DFT results

We ran r2SCAN+rVV10 on orthorhombic ScAlGe (Cmcm, no. 63) and found that its E_f is -0.67 eV atom⁻¹.
In the lab, HgCl2 (Pnma) shows a band gap of 4.4 eV. When orthorhombic HgCl2 (Pnma, no. 62) is calculated with GW (G0W0 from PBEsol), the computed energy gap is 5.11 eV.
When triclinic C5H6N2O5 (P-1, no. 2) ((001) biaxial strain, ε∥ = +2.4%, ε⊥ = 0) is calculated with rVV10 (remark: doubtful), the effective mass of electrons is 6.34 m_0.
We ran rev-vdW-DF2 on Ca2PbBr6 (P-31m) and found that its VRH shear modulus G is 8.08 GPa, its Hill-averaged Young's modulus is 20.65 GPa, its C11 is 37.18 GPa, its C12 is 10.78 GPa and its C13 is 8.68 GPa.
When monoclinic Ag4SiGeS6 (Cm, no. 8) (under an applied pressure of 8 GPa) is calculated with DD-RSH-CAM, the computed smallest direct gap is 2.514 eV.
When SrCoPdO6 (P312) is calculated with CHGNet 0.3.0 (machine-learned potential), the average volume per atom is 13.5 Å³/atom.
We ran r2SCAN on Ni5Ag3In4 (P3m1) and found that its average volume per atom is 15.4 Å³/atom.
We ran r2SCAN on monoclinic Sc3Au2Zn2In2 (Cm, no. 8) and found that its density of states N(E) averaged over approximately EF ± 0.2 eV is 0.510 states/eV per atom, its VRH shear modulus G is 45.65 GPa, its Hill-averaged Young's modulus is 117.8 GPa, its Voigt-Reuss-Hill Poisson ratio ν_VRH is 0.290, its longitudinal sound velocity vl (polycrystalline) is 4.268 km/s and its vt (polycrystal) is 2.321 km/s.
We ran rev-vdW-DF2 on trigonal NbW2MoS8 (P3m1, no. 156) (under uniaxial strain of -2.4% in the [1-100] direction) and found that its computed energy gap is 0.00 eV.
When C7H6ClN3O4S2 (P1) is calculated with HSE06+BSE, the binding energy Eb of the lowest-energy direct exciton is 1.488 eV, the lowest bright exciton energy is 3.205 eV and the BSE refractive index at 589 nm is 1.958.
When ilmenite CdSnO3 is calculated with r2SCAN, the E_f is -1.67 eV atom⁻¹.
When monoclinic HfZrTi2Te8 (P2/m, no. 10) is calculated with r2SCAN+D3(BJ), the distance from zirconium to the closest atom in its first coordination shell is 2.869 Å and the longest Zr–neighbour distance in the first coordination sphere is 2.880 Å.
When BaAl2ZrO6 (R32) (at 6 GPa) is calculated with PBEsol, the average volume per atom is 10.4 Å³/atom.
We ran PBEsol on orthorhombic ordered Hf0.5Zr0.5Zn2 (Immm, no. 71) and found that its E_f is -0.28 eV atom⁻¹.
When Ge7C (Pmm2) is calculated with OFR2 (remark: doubtful: it includes the strain energy of another functional's geometry), the E_f is 0.24 eV atom⁻¹.
When monoclinic AgAuAl2O4 (C2, no. 5) is calculated with DD-PBE0, the computed energy gap is 3.66 eV.